DFT results

According to ωB97X-D3(BJ), the TS for gas-phase activation of CH3CH2I by IrH(PF3)3 via oxidative addition to form IrH(C2H5)I(PF3)3 (singlet path) has a distance between the C and I atoms of the bond being broken of 2.58 angstrom, a Mayer bond order for the C-I bond being cleaved of 0.61, a bond-forming Ir···C distance of 2.77 angstrom, a Mayer bond order of the incipient Ir···C bond of 0.28, a bond-forming Ir···I distance of 2.75 angstrom and a Mayer bond order of the incipient Ir···I bond of 0.46.